First-principles data

a collision-limit estimate on r2SCAN-D4//PBE0-D3(BJ) with Lindemann falloff gives the gas-phase reaction CH3N(CH3)CHCHN(CH3)CH3 → 2 CH3N(CH)CH3 (remark: not checked against measurements) a log10 of the upper-bound first-order rate constant (s⁻¹) at 300 °C under 100 Pa of N₂ of -14.9. harmonic transition-state theory on r2SCAN+rVV10//rev-vdW-DF2 predicts that the reaction SiH4* + Br* → SiH3* + HBr* on Si-terminated C54-TiSi2(111) (remark: the same calculation in rev-vdW-DF2 missed its lab check on barriers) has a log10 of the backward rate constant in site⁻¹ s⁻¹ at 300 °C and unit coverages of 10.7. HSE06//r2SCAN+rVV10 predicts that the removal of one surface atom as HfF4(g) on restructured pre-fluorinated m-HfO₂(-111) carrying F, after O-to-F exchange of 3.1 O nm⁻² at 2 F per O removed (cell area 1.31 nm²) (remark: not checked against measurements; a rebuilt layer, which a real surface needn't reach; an upper bound) has an E_removal (easiest site found, any ligands from the surface) of 1.58 eV. HSE06 + transition-state theory with a kT/h prefactor predicts that a normal Ge-Ge bond near the interface between nitrided GeO₂ and Ge(001) (1.1 Å into the Ge from interface 2, total charge +1, reaction: Ge-H-Ge → Ge-Ge + H on a nearby anion) (remark: one path at one site in one model; not checked against measurements) has a log10 of the ZPE-corrected forward rate constant in s⁻¹ at 125 °C of -8.9 and a log10 of the ZPE-corrected forward rate constant in s⁻¹ at 400 °C of 0.2.